Simulation summary

r2SCAN with half a core hole run on a-InGaZnO4, O atom (of a hydroxyl; neighbours Zn at 2.07 Å (which has 5 O), Zn at 2.09 Å (5 O), In at 2.26 Å (7 O); H at 0.988 Å; 0.99 Å from the defect) at interstitial H (charge +1; as a hydroxyl; nearest metals Zn at 2.2 Å, Zn at 2.4 Å, Zn at 2.7 Å, In at 2.7 Å and In at 2.9 Å), broadened by 1 eV, energy scale aligned to the experimental peak of ZnO (remark: not checked against measurements; a learned potential made the glass) finished: O K-edge XANES peak cross-section (only peak) = 1.47 Mb
r2SCAN with half a core hole run on amorphous phase of In-Ga-Zn-O with 4:2:3 cation stoichiometry, O atom (neighbours Ga at 1.86 Å (which has 4 O), Ga at 1.87 Å (4 O), In at 2.18 Å (6 O)), quenched, defect-free, sample ID 3, 1 eV broadening applied, energy calibrant: measured ZnO peak (remark: not checked against measurements; a learned potential made the glass) finished: cross section at the 1st of 3 maxima in the O K-edge NEXAFS spectrum = 1.00 Mb, oxygen K-edge photoabsorption cross section at peak 2 of 3 = 1.32 Mb, σ_abs at the 3rd of 3 O K-edge peaks = 0.50 Mb